First-principles data

triclinic SeSO4Cl2 (space group #1) by rev-vdW-DF2 → ρ_calc 2.43 g/cm3
triclinic VCl3 (space group #2) by r²SCAN+U → ρ_calc 2.64 g/cm3; vs measured: VCl3 (R-3): density 2.82 g/cm³ (293 K, pyknometry)
orthorhombic Li7SnGe (space group #65) by PBE → ρ_calc 2.69 g/cm3, formation energy ΔE_cp relative to the most competing phases 14 meV atom⁻¹, cohesive energy (E_coh) 2.37 eV atom⁻¹, DOS at E_F 0.17 per eV per atom
CsAgO (space group I4/mmm) by r²SCAN → ρ_calc 5.23 g/cm3, cohesive energy (E_coh) 3.00 eV atom⁻¹; vs measured: CsAgO (KAgO type, I-4): density 5.26 g/cm³ (X-ray density)
rhombohedral CoSiF6 (space group #148) by r²SCAN+U → ρ_calc 3.75 g/cm3, formation energy ΔE_cp relative to the most competing phases -29 meV atom⁻¹
tetragonal FeRhPtCu (space group #99) by r²SCAN → ρ_calc 12.96 g/cm3, formation energy ΔE_cp relative to the most competing phases 28 meV atom⁻¹, cohesive energy (E_coh) 5.13 eV atom⁻¹, DOS at E_F 0.26 per eV per atom
rhombohedral Ta10W5Re3Sn2 (space group #166) by r²SCAN → ρ_calc 17.12 g/cm3, cohesive energy (E_coh) 7.60 eV atom⁻¹, DOS at E_F 0.29 per eV per atom
orthorhombic Cs3CoFeO5 (space group #36) by r²SCAN+U → ρ_calc 4.61 g/cm3, formation energy ΔE_cp relative to the most competing phases 39 meV atom⁻¹
tetragonal CsAuBr2 (space group #140) by r²SCAN+rVV10 → ρ_calc 5.54 g/cm3, cohesive energy (E_coh) 2.98 eV atom⁻¹
monoclinic Ta2ReSeS5 (space group #8) by r²SCAN+rVV10 → ρ_calc 7.60 g/cm3, cohesive energy (E_coh) 5.79 eV atom⁻¹, DOS at E_F 0.36 per eV per atom
triclinic Na4NiO4 (space group #2) by r²SCAN → ρ_calc 2.96 g/cm3, cohesive energy (E_coh) 3.59 eV atom⁻¹
Cs2AuBr (space group P4/mmm) by r²SCAN+rVV10 → ρ_calc 5.94 g/cm3, formation energy ΔE_cp relative to the most competing phases 7 meV atom⁻¹, cohesive energy (E_coh) 2.89 eV atom⁻¹